Computed values

compound & space group & functional & remark & formation enthalpy [eV/atom] \\
\hline
Cu2HgSiSeSTe2 & #8 & MS0 & doubtful: it includes the strain energy of another functional's geometry & -0.2 \\
SrAuBiSe3 & #11 & PET-MAD-S 1.6+D3(BJ) (machine-learned potential) & - & -1.0 \\
FeNiCu2 & #99 & DFT-PBEsol & - & 0.0 \\
YNbSe4 & #88 & DFT (LDA) & - & -1.0 \\
PdNi2Al3 & #123 & DFT-PBEsol & - & -0.7 \\
Lu2MoO6 & #121 & WC & doubtful: it includes the strain energy of another functional's geometry & -3.0 \\
Sc2PTe2 & #166 & r²SCAN-L & doubtful: it includes the strain energy of another functional's geometry & -1.2 \\
Ti3MoC3 & #63 & PET-OMAD-S (machine-learned potential) & - & -0.8 \\
Pt3TeSe5 & #146 & r²SCAN+D3(BJ) & - & -0.4 \\
Hf4Se5Te3 & #6 & DFT (LDA) & doubtful: it includes the strain energy of another functional's geometry & -1.1 \\
Y2ZrCo2 & #71 & DFT-r2SCAN & - & -0.1 \\
BaFeSi3 & #107 & DFT-HSE06 & doubtful: it includes the strain energy of another functional's geometry & 0.2 \\